Calculations on interstitial Na in YBiAl2O6 in Pmc21 with r2SCAN, against HSE06's band edges yield a depth of the donor charge transition level from the CBM of 1.15 eV and an ionisation energy of the defect's deepest level with respect to the closer band edge of 1.15 eV. With r2SCAN, against HSE06's band edges, we obtain for H in an interstitial position in Sr4As2O in #139 a depth of the donor charge transition level from the CBM of 0.93 eV, an EA − EV of 0.92 eV, an ionisation energy of the defect's deepest level with respect to the closer band edge of 0.92 eV and a defect formation energy of interstitial hydrogen in the +1 charge state for EF at the top of the valence band of 0.33 eV. Calculations on P-site Si in ZnP3Cl2 in #3 with r2SCAN+rVV10, against HSE06's band edges yield a depth of the donor charge transition level from the CBM of 1.91 eV, an EA − EV of 1.72 eV, an ionisation energy of the defect's deepest level with respect to the closer band edge of 0.91 eV, an acceptor-related emission peak energy of 1.28 eV and a defect capture barrier Eb (classical) of 0.92 eV. Calculations on Au in an interstitial position in Sr2TiGeO6 in #225 with r2SCAN, against HSE06's band edges yield a depth of the donor charge transition level from the CBM of 1.07 eV, an EA − EV of 3.32 eV and an ionisation energy of the defect's deepest level with respect to the closer band edge of 2.13 eV. With r2SCAN, against HSE06's band edges, we obtain for H in an interstitial position in Na2MgSbBr in #129 a depth of the donor charge transition level from the CBM of 1.11 eV, an EA − EV of 0.63 eV, an ionisation energy of the defect's deepest level with respect to the closer band edge of 0.63 eV and a defect formation energy of interstitial hydrogen in the +1 charge state for EF at the top of the valence band of 1.17 eV. Calculations on S-site P in CuBe2GaS4 in #82 with r2SCAN, against HSE06's band edges yield a depth of the donor charge transition level from the CBM of 3.34 eV, an EA − EV of 1.21 eV, an ionisation energy of the defect's deepest level with respect to the closer band edge of 1.21 eV, an acceptor-related emission peak energy of 1.95 eV and a defect capture barrier Eb (classical) of 4.38 eV. Calculations on Ne in an interstitial position in chrysoberyl (BeAl2O4) with r2SCAN, against HSE06's band edges yield a depth of the donor charge transition level from the CBM of 8.28 eV and an ionisation energy of the defect's deepest level with respect to the closer band edge of 0.04 eV. With r2SCAN, against HSE06's band edges, we obtain for F in an interstitial position in La2MoO6 in #142 a depth of the donor charge transition level from the CBM of 2.05 eV, an ionisation energy of the defect's deepest level with respect to the closer band edge of 1.95 eV and an EA − EV of 1.95 eV.